{"formula": "V_O near the Si4O5N2/Si(001) interface", "case": "2-coordinated site (all Si) in amorphous Si4O5N2, 4.3 Å away from interface 1", "xc": "TASK", "remark": "one site in one model; shallow levels aren't counted", "stable charge across the gap of Si [e]": 0.00}
{"formula": "interstitial hydrogen near the Si2N2O/Si(001) heterointerface", "case": "4.5 Å from interface 2 in a-Si2N2O, bonded to 1 N for q = +1 and to 2 Si for q = -1", "xc": "r²SCAN", "remark": "one site in one model; shallow levels aren't counted; its depth differs with its charge", "stable charge across the gap of Si [e]": 1}
{"formula": "O dangling bond (backed by one Si) with added H near the interface of SiO2 on Si(001) (model 3)", "case": "in the amorphous SiO2, 5.4 Å away from interface 1", "xc": "HISS", "remark": "one site in one model; shallow levels aren't counted; a lower structure may be missing", "stable charge across the gap of Si [e]": 0.00}
{"formula": "an O vacancy near the interface of Al2O3 on Si(001)", "case": "4.3 Å into the amorphous Al2O3 from interface 1, the upper (001) face of Si against Al2O3, at a site bonded to 3 Al", "xc": "TASK", "remark": "one site in one model; shallow levels aren't counted; includes a wider rearrangement of the stack; a lower structure may be missing", "stable charge across the gap of Si [e]": 2}
{"formula": "near-interface N dangling bond back-bonded to two Si for Si3N4 on Si(001)", "case": "in the amorphous Si3N4, 3.4 Å away from interface 1", "xc": "HISS", "remark": "one site in one model; shallow levels aren't counted", "stable charge across the gap of Si [e]": -1}
{"formula": "V_O near the HfO2/Si(001) interface", "case": "HfO2/Si(001) interface 1 (upper Si face), 1.1 Å into the a-HfO2, site coordinated by 2 Hf and 1 Si", "xc": "HISS", "remark": "one site in one model; shallow levels aren't counted", "stable charge across the gap of Si [e]": 0.00}